Calculated properties

Formula; Case; Method; Remark; Quadrupole coupling C_Q of ¹⁷O [MHz]; Field-gradient asymmetry η
melt-quenched amorphous InGaZnO4 (quench rate 270 K/ps); "O atom (bonded to 1 In, 1 Ga and 1 Zn; 3.89 Å from the defect) at interstitial H (charge -1; as H on metal; nearest metals Zn at 1.7 Å, In at 1.8 Å, Zn at 2.9 Å, Ga at 3.2 Å and In at 3.4 Å)"; r2SCAN meta-GGA; "such values missed their lab check; a learned potential made the glass; usually not the lowest form at this charge; includes a lasting rearrangement of the glass; the sign means little, as η is near 1"; 4.97; 1